Simulation summary

We ran PBE0 on Zr3HfO8 [C222] and found that its calculated energy band gap is 6.40 eV.

We ran r²SCAN on the (110) face of Zn4Ag4Au5 [I4/m] (21.3 Å thick film) and found that its average nearest-neighbor distance is 2.673 Å, its geometric slab thickness excluding atomic radii is 20.82 Å and its smallest interatomic separation is 2.603 Å.

When the (001) face of Ni6PdFe2 [C2/m] (7.1 Å thick film) is calculated with r²SCAN, the E_vac − EF is 4.33 eV.

We ran HSE06 on PdRh [P-3m1] (remark: doubtful: it includes the strain energy of another functional's geometry) and found that its formation enthalpy is 0.10 eV/atom.

We ran PBEsol+DMFT on a neutral molybdenum-on-chromium antisite (14-fold site) in Cr3Mo2Ta3N4 [P4mm] (48-atom host supercell) and found that its largest long-lived d-shell local moment in the paramagnetic state is 2.059 μ_B and its largest instantaneous d-electron local moment is 2.642 μ_B.

When Zn3La2Ca [P4/mmm] is calculated with PET-OMat-S (machine-learned potential), the average volume per atom is 26.3 Å³/atom.

We ran HSE06 on magnesium monosulfide [F-43m] and found that its arithmetic mean of the Voigt and Reuss shear moduli is 21.32 GPa, its modulus of elasticity (Hill average) is 57.53 GPa, its elastic stiffness c44 is 31.97 GPa, its VRH Poisson's ratio is 0.349, its longitudinal acoustic velocity (polycrystalline average) is 6.671 km/s and its shear sound speed (polycrystalline) is 3.213 km/s.

We ran r²SCAN on the (101) surface of PtAl4Ge [P4/mmm] (10.3 Å film) (remark: doubtful) and found that its E_vac − EF is 3.97 eV.